DFT results

PBEsol predicts that ZrPt₄Pd (Cmcm) has a density of states N(E) averaged over approximately E_F ± 0.4 eV of 0.636 states/eV per atom, a G_Hill of 95.68 GPa, a Young's modulus (Voigt–Reuss–Hill average) of 254.0 GPa, a ν_H of 0.327, a longitudinal wave speed c_L in a polycrystal of 4.632 km s⁻¹ and a polycrystalline shear wave velocity of 2.348 km s⁻¹.

HISS predicts that HfPd3Te7Se (P3m1) has a density of states N(E) averaged over approximately E_F ± 0.4 eV of 0.322 states/eV per atom.

r²SCAN predicts that ZrNb2Si2C5 (P3m1) has a density of states N(E) averaged over approximately E_F ± 0.4 eV of 0.271 states/eV per atom.

HSE06 gives LaYSc6 (P-6m2) a density of states N(E) averaged over approximately E_F ± 0.4 eV of 1.322 states/eV per atom.

PBEsol gives Pt substituting for Rh (site 1 of 2) in Ti2CrRh2CoAl2 (P-4m2) (1 in 8) (remark: doubtful) a density of states N(E) averaged over approximately E_F ± 0.4 eV of 0.548 states/eV per atom, a cell spin magnetic moment of 2.94 μ_B and a largest atomic spin magnetic moment of 1.559 μ_B.

vdW-DF2 gives a neutral Ag-on-Au antisite (next to 6 Ag and 7 Au) in PtAu8Ag6 (R-3) (30-atom cell) a density of states N(E) averaged over approximately E_F ± 0.4 eV of 0.269 states/eV per atom.

r²SCAN gives a neutral Se-on-S antisite (next to 3 Sn) in TaSn₂S₂Se₄ (P3m1) (36-atom cell) a density of states N(E) averaged over approximately E_F ± 0.4 eV of 0.237 states/eV per atom.

r2SCAN+SOC gives Lu at the Y position in LaY₂Ir₇Cu₂ (C2/m) (1 in 6) a density of states N(E) averaged over approximately E_F ± 0.4 eV of 0.691 states/eV per atom.

OFR2 gives a neutral vacant Ca site (site 1 of 3) in Ca₅Mg₄Al (P4/mmm) (40-atom cell) a density of states N(E) averaged over approximately E_F ± 0.4 eV of 0.747 states/eV per atom.

WC gives WMo₂Al (Fm-3m) a density of states N(E) averaged over approximately E_F ± 0.4 eV of 0.855 states/eV per atom.

LDA predicts that a neutral vacant Ni site in NiGeP₃ (Cc) (30-atom cell) has a density of states N(E) averaged over approximately E_F ± 0.4 eV of 0.277 states/eV per atom.

r²SCAN gives a neutral vacant Sn site in ordered Sn₀.₂Ge₀.₂Si₀.₆ (C2/m) (30-atom cell) a density of states N(E) averaged over approximately E_F ± 0.4 eV of 0.174 states/eV per atom.